- SnGeS4 in Pc: PBEsol+D3(BJ) formation energy referenced to the Pna21 phases of SnS$_{2}$ and GeS$_{2}$ -4.645 meV/atom